formula, space group, functional, remark, result
CsPbCuS₂, P2/c, r2SCAN+rVV10, -, energy above the convex hull 59 meV atom⁻¹; E_coh 3.58 eV per atom; crystallographic density D_x 5.07 g/cm³; ΔH_f (incl. SOC) -0.707 eV per atom
Sc₃Ru₂Ga₄, C2/m, DFT-r2SCAN, "metallic, and in good metals electrons carry most of the heat", "K/G 1.92; compressional wave velocity 5.41 km s⁻¹; transverse acoustic velocity 3.00 km s⁻¹; Debye-averaged speed of sound 3.34 km s⁻¹; Debye temperature (Θ_D) 387 K; κ_ph,min 0.96 W/(m K)"